When the initial uptake of RuO4 after the inhibitor butanoic acid (100 Pa; a layer with a one-molecule gap in each cell wherever it stays, which leaves SiOCH with none) on clean Cu(111) vs. methylated amorphous SiO2 as a proxy for SiOCH, with Si-CH3 and OH densities of 2.8 and 1.4 nm⁻² (precursor at 10 Pa) is calculated with transition-state theory on rev-vdW-DF2//r2SCAN+rVV10 (no better than guessing on published processes) (remark: this method missed its lab check on sticking probabilities; first steps on ideal surfaces, not a film's selectivity; one patch of a glass that a learned potential made; the slab may have a lower form; this approach missed its lab check on selectivity; uptake on Cu(111) is rough; uptake on SiOCH may be too low), the log10 of the uptake rate ratio of Cu(111) to SiOCH at 150 °C is 12.6, the log10 of the uptake rate ratio of Cu(111) to SiOCH at 250 °C is 10.4 and the log10 of the uptake rate ratio of Cu(111) to SiOCH at 350 °C is 10.6.